Calculated properties

formula & space group & system & functional & remark & result \\
\hline
monoclinic HfO2 & P2_1/c & Al_Hf, charge -1, atom: Hf with 7 O at 2.05 to 2.25 Å, 3.7 Å from the defect & HSE06 ΔSCF on r2SCAN geometries & such values missed their lab check, which had only other elements; the frozen core may make Hf's shifts 10 to 20% too large & binding-energy shift of the Hf 4f photoemission peak from its position in the defect-free material -0.41 eV \\
m-HfO2(001) on a-SiO2 & - & Hf atom (bonded to 6 O at 2.07 to 2.33 Å; 2.0 Å from the defect's centre; 1.4 Å into the monoclinic HfO2 from the interface) at an O vacancy (charge 0; 1.5 Å into the monoclinic HfO2 from the interface) in a stack & HSE06 ΔSCF & atoms' shifts narrowly missed their lab check; one small model of the interface; the frozen core made Hf's shifts 21% too large in test molecules & ΔBE (Hf 4f, same atom, with defect minus without) -0.55 eV \\